r²SCAN+rVV10 predicts that tetragonal Na2AgPSe4 (I-4, #82) has a hole eff. mass (ab plane) of 0.88 mₑ and an effective mass of holes in the c direction of 2.3 mₑ.
r²SCAN+SOC predicts that cubic Ag3NbSe4 (P-43m, #215) has a SOC-induced split-off energy of the valence band of 0.065 eV, a spin splitting of the valence band of 0.00 meV and a conduction-band spin splitting Δ_c of 0.00 meV.
r²SCAN+rVV10 gives orthorhombic Rb2Ag2TiSe4 (C222, #21) a Se 4p orbital occupancy per atom of 4.9 and a DOS-weighted average of E − E_VBM over occupied Se 4p states of -2.40 eV.
r²SCAN+U predicts that trigonal Rb3CeU2O9 (P3m1, #156) has a formation energy from the elements of -3.08 eV/atom.
DFT-r2SCAN predicts that cubic V7Ru (Im-3m, #229) has a V–Ru nearest-neighbor distance of 2.58 angstrom and a V–V nearest-neighbor distance of 2.58 angstrom.
r²SCAN+U+rVV10 gives AgCrF6 (P-1) a distance to the convex hull of 0.0 meV per atom and a density ρ of 4.59 g cm⁻³.
DFT-r2SCAN gives BaCuAl2 (R3m) a magnetization M of 0.09 μB/atom.
DFT-r2SCAN gives tetragonal Y3MgCo2 (P4/mmm, #123) an abs. cross section per particle volume (small sphere in water, 400–700 nm) of 17 μm²/μm³ and an abs. cross section per particle volume (small sphere in water, 700–1350 nm) of 7.5 μm²/μm³.
r²SCAN+rVV10 predicts that tetragonal NpOAt (P4/nmm, #129) has an At 6p orbital occupancy per atom of 5.2 and a DOS-weighted average of E − E_VBM over occupied At 6p states of -3.19 eV.
r²SCAN+rVV10 predicts that Rb2GeOTeSe (C2/m) has a Ge–O nearest-neighbor distance of 1.85 angstrom, a Ge–Se nearest-neighbor distance of 2.29 angstrom, a Ge–Te nearest-neighbor distance of 2.52 angstrom, a Rb–Se nearest-neighbor distance of 3.33 angstrom and a Rb–O nearest-neighbor distance of 3.44 angstrom.
r²SCAN+rVV10 predicts that orthorhombic Y4BiAs2 (Cmcm, #63) has a ħω_p of 2.23 eV, an RMS Fermi velocity of 3.27 ×10⁵ m/s, a ρ·λ of 34.1 ×10⁻¹⁶ Ω m², a minimum plasma energy ħω_p of 1.27 eV, a largest principal plasma frequency of 2.61 eV and a best-axis ρλ of 24.9 ×10⁻¹⁶ Ω m².
DFT-r2SCAN gives orthorhombic CaRhGe2 (Cmcm, #63) a Bader partial charge averaged over Ca sites of 1.42 e, a Bader partial charge averaged over Rh sites of -0.96 e and a Bader partial charge averaged over Ge sites of -0.23 e.
r²SCAN shifted to the HSE06 gap gives orthorhombic Sc3SbO7 (Cmcm, #63) a zero-frequency electronic refractive index of 2.00, a clamped-ion dielectric permittivity ε(∞) of 4.01, a n(589 nm) of 2.04, a double refraction at long wavelengths of 0.015, a birefringence value (Δn) at λ = 589 nm of 0.016 and a V_d of 39.
r²SCAN+U gives triclinic KNi2O4 (P-1, #2) an E(VB) − E(VB−1) in the spin channel of the valence-band maximum of 0.94 eV.
r²SCAN+U+rVV10 predicts that orthorhombic MnGa2Cl4 (Pbam, #55) has a distance to the convex hull of 104 meV per atom and a density ρ of 3.14 g cm⁻³.
DFT-r2SCAN gives orthorhombic TaMo3 (Immm, #71) a Ta-site V_zz of -1.93 ×10²¹ V/m², an electric field gradient asymmetry η at the tantalum nucleus of 0.33, a magnitude of C_Q(Ta) of 148 MHz and a highest pure quadrupole resonance frequency of tantalum of 31.4 MHz.